Simulation summary

According to r2SCAN, chlorine at the selenium position (next to 6 Pb) in rhombohedral PbSnSe₂ in R-3m (1 in 16) has a ΔE_sub of -0.17 eV.

According to r2SCAN+D3(BJ), scandium at the titanium position in monoclinic ZrTiTe₄ in P2/m (1 in 4) has a D(E) averaged from about 0.4 eV below to about 0.4 eV above EF of 0.266 states/eV per atom.

At the PBEsol level, tetragonal FeCu₄S₄ in I-42m shows a net magnetization of 0.44 μB/atom.

At the HSE06 level, the orthorhombic HfTa₂C₂(010) surface in Immm (6.5 Å film) shows a computed bandgap energy of 0.00 eV.